Al$_5$Fe$_4$Ni in P4/mmm, no. 123, Pt$_\text{Ni}$, 1 in 4 by DFT-r2SCAN (remark: doubtful) => density of states within about 0.4 eV of the Fermi energy 0.491 states/eV per atom, spin polarization near the Fermi level -34.20 %, M$_{tot}$ per cell 13.52 μ_B, largest on-site spin moment 2.563 μ_B
Pd$_3$Pt in P$\bar{6}$m2, no. 187 by DFT-PBEsol => density of states within about 0.4 eV of the Fermi energy 1.700 states/eV per atom
C15 Cr$_2$Ti, Na$_\text{Cr}$, 1 in 16 by DFT-r2SCAN => density of states within about 0.4 eV of the Fermi energy 0.881 states/eV per atom
Al$_3$Ca$_3$Sn$_2$Zn in P31m, no. 157, Ge$_\text{Sn}$, 1 in 12 by r2SCAN+D3(BJ)-ATM => density of states within about 0.4 eV of the Fermi energy 0.315 states/eV per atom
AuSrZn$_3$ in I4mm, no. 107, neutral V$_\text{Sr}$, 25-atom cell by DFT-HSE06 => density of states within about 0.4 eV of the Fermi energy 0.407 states/eV per atom
BaFeSi$_3$ in I4mm, no. 107 by DFT-r2SCAN => density of states within about 0.4 eV of the Fermi energy 0.788 states/eV per atom
VNb2TaC4 in R-3m, B substituting for C (next to 3 Nb and 3 Ta), 1 in 16 by r2SCAN+SOC => density of states within about 0.4 eV of the Fermi energy 0.381 states/eV per atom
CaMg8Al4 in C2/m by DFT (LDA) => density of states within about 0.4 eV of the Fermi energy 0.407 states/eV per atom
Ba3Ta2TiO9 in P-3m1 by DFT-r2SCAN => density of states within about 0.4 eV of the Fermi energy 0.248 states/eV per atom, ΔH$_{mix}$ relative to BaTiO$_3$ (Pm$\bar{3}$m) and BaTaO$_3$ (Pm$\bar{3}$m) -45.2 meV atom⁻¹
Ca$_2$Ir$_3$Si in R$\bar{3}$m, no. 166 by DFT-HSE06 => density of states within about 0.4 eV of the Fermi energy 0.409 states/eV per atom
Al$_3$AuLa$_2$Pd$_4$ in P$\bar{4}$m2, no. 115, neutral Au$_\text{Al}$ (5-fold site), 40-atom cell by DFT-r2SCAN => density of states within about 0.4 eV of the Fermi energy 0.558 states/eV per atom
Ru2Rh in P3m1 by MS-B86bl => density of states within about 0.4 eV of the Fermi energy 0.927 states/eV per atom